orthorhombic VRu2Ir (Ama2, orthorhombic), recoil-free γ-ray resonance absorption by ruthenium-99 by DFT (r2SCAN) → mean isomer shift δ with respect to metallic ruthenium 0.02 mm/s
orthorhombic Nb2Ru3Sn (Cmmm, orthorhombic), recoil-free γ-ray resonance absorption by ruthenium-99 by DFT (r2SCAN) → mean isomer shift δ with respect to metallic ruthenium -0.26 mm/s
orthorhombic Ru5GaAl6 (Immm, orthorhombic), recoil-free γ-ray resonance absorption by ruthenium-99 by DFT (r2SCAN) → mean isomer shift δ with respect to metallic ruthenium -0.46 mm/s
orthorhombic Ti5CrRu6 (Immm, orthorhombic), recoil-free γ-ray resonance absorption by ruthenium-99 by DFT (r2SCAN) → mean isomer shift δ with respect to metallic ruthenium 0.02 mm/s
tetragonal ScRu5Ga4 (P4/mmm, tetragonal), recoil-free γ-ray resonance absorption by ruthenium-99 by DFT (r2SCAN) → mean isomer shift δ with respect to metallic ruthenium -0.51 mm/s
tetragonal Zr2Ru5SnSi2 (P4/mbm, tetragonal), recoil-free γ-ray resonance absorption by ruthenium-99 by DFT (r2SCAN) → mean isomer shift δ with respect to metallic ruthenium -0.42 mm/s
tetragonal Sc4Ru5In (P4/mmm, tetragonal), recoil-free γ-ray resonance absorption by ruthenium-99 by DFT (r2SCAN) → mean isomer shift δ with respect to metallic ruthenium -0.26 mm/s
tetragonal Hf5MnRu4 (P4/mmm, tetragonal), recoil-free γ-ray resonance absorption by ruthenium-99 by DFT (r2SCAN) → mean isomer shift δ with respect to metallic ruthenium -0.08 mm/s
orthorhombic Ti4FeRu3 (Pmmm, orthorhombic), recoil-free γ-ray resonance absorption by ruthenium-99 by DFT (r2SCAN) → mean isomer shift δ with respect to metallic ruthenium 0.07 mm/s
orthorhombic Ru2Rh (Cmcm, orthorhombic), recoil-free γ-ray resonance absorption by ruthenium-99 by DFT (r2SCAN) → mean isomer shift δ with respect to metallic ruthenium 0.00 mm/s
monoclinic La4Ru2Au (Cc, monoclinic), recoil-free γ-ray resonance absorption by ruthenium-99 by DFT (r2SCAN) → mean isomer shift δ with respect to metallic ruthenium 0.07 mm/s
triclinic Ru3(CO)6Cl6·8H2O (P-1, triclinic), recoil-free γ-ray resonance absorption by ruthenium-99 by r²SCAN+rVV10 → mean isomer shift δ with respect to metallic ruthenium -0.40 mm/s
triclinic RuMo2Se4 (P1, triclinic), recoil-free γ-ray resonance absorption by ruthenium-99 by DFT (r2SCAN) → mean isomer shift δ with respect to metallic ruthenium -0.39 mm/s
V3Ru3Pt2 (Pmmm), 99Ru Mössbauer spectrum by DFT (r2SCAN) → mean isomer shift δ with respect to metallic ruthenium -0.03 mm/s
monoclinic Nb2Ru2SbAs (Pm, monoclinic), recoil-free γ-ray resonance absorption by ruthenium-99 by DFT (r2SCAN) → mean isomer shift δ with respect to metallic ruthenium -0.21 mm/s
Sc5Ru4Ge (P4/mmm), 99Ru Mössbauer spectrum by DFT (r2SCAN) → mean isomer shift δ with respect to metallic ruthenium -0.13 mm/s
orthorhombic ZrNb2Ru3 (Cmmm, orthorhombic), recoil-free γ-ray resonance absorption by ruthenium-99 by DFT (r2SCAN) → mean isomer shift δ with respect to metallic ruthenium 0.00 mm/s
Hf6FeRu5 (Immm), 99Ru Mössbauer spectrum by DFT (r2SCAN) → mean isomer shift δ with respect to metallic ruthenium -0.06 mm/s
tetragonal Ti4WRu5 (P4/mmm, tetragonal), recoil-free γ-ray resonance absorption by ruthenium-99 by DFT (r2SCAN) → mean isomer shift δ with respect to metallic ruthenium 0.03 mm/s
orthorhombic MnRu6Ga5 (Cmmm, orthorhombic), recoil-free γ-ray resonance absorption by ruthenium-99 by DFT (r2SCAN) → mean isomer shift δ with respect to metallic ruthenium -0.51 mm/s
monoclinic Nb4MnRu5 (C2/m, monoclinic), recoil-free γ-ray resonance absorption by ruthenium-99 by DFT (r2SCAN) → mean isomer shift δ with respect to metallic ruthenium 0.00 mm/s
monoclinic La4Ru2Sn (Cc, monoclinic), recoil-free γ-ray resonance absorption by ruthenium-99 by DFT (r2SCAN) → mean isomer shift δ with respect to metallic ruthenium 0.01 mm/s
tetragonal V2Ru3Pt (I4_1/amd, tetragonal), recoil-free γ-ray resonance absorption by ruthenium-99 by DFT (r2SCAN) → mean isomer shift δ with respect to metallic ruthenium 0.00 mm/s
triclinic RuAs3 (P-1, triclinic), recoil-free γ-ray resonance absorption by ruthenium-99 by DFT (r2SCAN) → mean isomer shift δ with respect to metallic ruthenium -0.48 mm/s
tetragonal WRu5Ga4 (P4/mmm, tetragonal), recoil-free γ-ray resonance absorption by ruthenium-99 by DFT (r2SCAN) → mean isomer shift δ with respect to metallic ruthenium -0.47 mm/s
monoclinic Ru2Sb3Te (Pm, monoclinic), recoil-free γ-ray resonance absorption by ruthenium-99 by DFT (r2SCAN) → mean isomer shift δ with respect to metallic ruthenium -0.58 mm/s
orthorhombic Sc6Ru5Pt (Immm, orthorhombic), recoil-free γ-ray resonance absorption by ruthenium-99 by DFT (r2SCAN) → mean isomer shift δ with respect to metallic ruthenium -0.14 mm/s
Ti4FeRu5 (P4/mmm), 99Ru Mössbauer spectrum by DFT (r2SCAN) → mean isomer shift δ with respect to metallic ruthenium -0.02 mm/s
monoclinic Ni2Ru2Ir (P2_1/m, monoclinic), recoil-free γ-ray resonance absorption by ruthenium-99 by DFT (r2SCAN) → mean isomer shift δ with respect to metallic ruthenium -0.03 mm/s
Zr2Ru4Ga3 (C2/m), 99Ru Mössbauer spectrum by DFT (r2SCAN) → mean isomer shift δ with respect to metallic ruthenium -0.41 mm/s
Sc2Ru4Al3 (P-3m1), 99Ru Mössbauer spectrum by DFT (r2SCAN) → mean isomer shift δ with respect to metallic ruthenium -0.28 mm/s
hexagonal Mg2Ru12P7 (P-6, hexagonal), recoil-free γ-ray resonance absorption by ruthenium-99 by DFT (r2SCAN) → mean isomer shift δ with respect to metallic ruthenium -0.49 mm/s